Simulation summary

Crystal	System	Functional	Remark	E_form, charge state +2 [eV]
self-trapped-hole peroxide state (q = +2) in amorphous InGaZnO₄ quenched at 3 K/ps	on atoms within a few Å of an O site at the top of the valence band, originally bonded to Ga at 1.86 Å, Zn at 1.88 Å, In at 2.10 Å, Zn at 2.15 Å, Fermi level at the conduction band minimum, against the perfect film	DD-PBE0	a learned potential made the glass; not checked against measurements, and a related check on crystals missed; one site in one model	3.93